We ran PBE on ordered Ta0.25Nb0.75P (space group P1, #1) (Cm order) and found that its E − E(C2 ordering) is -0.128 meV/atom.
We ran r2SCAN on ordered LiTa0.5Nb0.5O3 (space group C2/c, #15) (remark: doubtful: it includes the strain energy of another functional's geometry) and found that its E − E(C2 ordering) is 0.312 meV/atom.
When ordered CdSnAs0.5P1.5 (space group Fmm2, #42) is calculated with PBE, the E − E(C2 ordering) is 21.95 meV/atom.
When IrTiBr6 (space group C2/c, #15) is calculated with PBE+rVV10L (remark: doubtful: it includes the strain energy of another functional's geometry), the E − E(C2 ordering) is -23.20 meV/atom.
We ran SCAN on ordered Sn0.5Ge0.5Te (space group C2/m, #12) (R-3m order) (remark: doubtful: it includes the strain energy of another functional's geometry) and found that its E − E(C2 ordering) is -2.738 meV/atom.
When Hf2ZrCN2 (space group C2) (Imm2 order) is calculated with PET-OMAD-S (machine-learned potential), the E − E(C2 ordering) is 0.137 meV/atom.
When ordered AgGaSe0.5S1.5 (space group P1, #1) (P1 order with 50% unlike pairs) is calculated with LAK (remark: doubtful: it includes the strain energy of another functional's geometry), the E − E(C2 ordering) is 179.1 meV/atom.
We ran PBE on ordered Mg0.375Zn0.625O (space group Amm2, #38) and found that its E − E(C2 ordering) is 2.494 meV/atom.